Simulation summary

Compound, Case, Method, Ground-state Bader charge of Si [e], "Bader charge on Si in the core-hole state, including the charge of the hole [e]"
clean (11-20) surface of the 4H polytype of SiC, "surface Si atom (bonded to 3 C, and to C of the adsorbate; level with the adsorbate-free surface's top heavy atom) beside intact adsorbed pyridine, at a coverage of 0.93/nm²", r²SCAN on r²SCAN+rVV10 geometries, 2.75, 1.72